Computed values

Calculations on MnCo2Ni2 (C2/m) with HISS (remark: doubtful: the cell and its end members may not have kept one structure) yield a ΔE_mix vs. I4/m MnNi4 and I4/m MnCo4 of -77.45 meV atom⁻¹.